First-principles data

We ran ωB97M-V/SMD//B3LYP-D4 on the cleavage of the Ge–H bond in the germanium cluster model Ge(GeH3)2F–H by HF in aqueous solution (explicit solvation by 3 further H2O, 1 mol dm⁻³ etchant, by an associative mechanism) (remark: this method missed its lab check) and found that its electronic energy of the reactant complex relative to the isolated reactants is -26.4 kJ/mol, its E_elec rel. to isolated reactants (TS1, Ge-F formation, 2 × H transfer) is -10.5 kJ/mol, its E_el(adduct intermediate) − E_el(separated reactants) is -11.4 kJ/mol, its electronic energy change from the separated reactants to the second transition state, in which the Ge–H bond is cleaved and H is transferred is 80.6 kJ/mol and its electronic energy change from the isolated reactants to the product complex is -36.2 kJ/mol.
When aqueous-phase acidic hydrolysis of the silicon–nitrogen bond by H3O⁺ in silicon nitride modeled as the Si(NH2)2F-NHSiH3 cluster (1 further explicit water, etchant at 1 mol/L, associative path) is calculated with ωB97M-V/SMD//B3LYP-D4 (remark: this method missed its lab check; with so few waters the separated reactants lie too high, so the etchant seems too reactive), the electronic energy of the reactant complex relative to the isolated reactants is -85.0 kJ/mol, the electronic energy of transition state 1 (silicon–oxygen bond formation) referenced to the infinitely separated reactants is -70.0 kJ/mol, the ΔE_el (separated reactants → INT1 adduct) is -105.6 kJ/mol, the electronic energy of the second transition state (2 hydrogen transfers) with respect to the isolated reactants is -80.7 kJ/mol, the E_elec rel. to isolated reactants (2nd intermediate, adduct) is -168.6 kJ/mol and the electronic energy of the third transition state relative to the separated reactants (Si-O forms and H transfer) is -96.9 kJ/mol.